{"formula": "Mo2AlGe3", "sg": "C2, #5", "xc": "r²SCAN", "volume [Å³ per atom]": 15}
{"formula": "RaSn2", "sg": "P-3m1", "xc": "HSE06 with spin-orbit coupling", "separation of the Weyl points nearest the Fermi level by HSE06 [Å⁻¹]": 0.00, "log10 of the conduction electrons per cm³ at 300 K by HSE06": 18.6}
{"formula": "BaCaSi", "sg": "F-43m, #216", "case": "temperature: 300", "xc": "Boltzmann equation in PET-MAD, on a structure that the potential relaxed and DFT didn't", "mean lattice thermal conductivity at 300 K by the Boltzmann equation in a learned potential [W/(m K)]": 3.76, "lattice thermal conductivity in its best direction at 300 K by the Boltzmann equation in a learned potential [W/(m K)]": 3.76, "lattice thermal conductivity in its worst direction at 300 K by the Boltzmann equation in a learned potential [W/(m K)]": 3.76, "ratio of the best direction's lattice thermal conductivity to the worst's at 300 K by the Boltzmann equation in a learned potential": 1.00, "mean lattice thermal conductivity with one isotope of each element at 300 K by the Boltzmann equation in a learned potential [W/(m K)]": 3.78, "mean width of the phonons, as a share of their frequency, at 300 K by the Boltzmann equation in a learned potential [%]": 3.80}
{"formula": "Rb2Na2Sn2Sb2BrCl", "sg": "R3m, #160", "xc": "perturbation theory (r2SCAN)", "electronic permittivity, as AMSET was given it": 7.2}
{"formula": "BaBi4Sn4O15", "sg": "Cmc21, #36", "xc": "r²SCAN", "energy of formation [eV per atom]": -1.7}
{"formula": "Ag3Sn2Si3P6", "sg": "I-43m, #217", "case": "temperature: 900, bands: hse06, carriers: holes, doping: 19", "xc": "strained cells' levels (r2SCAN, without spin-orbit coupling)", "holes' deformation potential [eV]": 3.6}
{"formula": "PdPt4S5", "sg": "P42/mmc, #131", "xc": "HSE", "calculated band gap [eV]": 1.4}
{"formula": "LiCa3Ni4H12", "sg": "Im-3m, #229", "xc": "r²SCAN", "net moment [μB per atom]": 0.0}